vdW-DF-cx run on VRu2Zn intermetallic (space group P4/mmm, tetragonal), uniaxially strained by -0.5% along [110] finished: mean atomic volume = 13.2 Å³ per atom
PBEsol run on ordered In0.5Al0.5N (space group I-42d, tetragonal), uniaxially strained by -0.5% along [001] finished: mean atomic volume = 12.7 Å³ per atom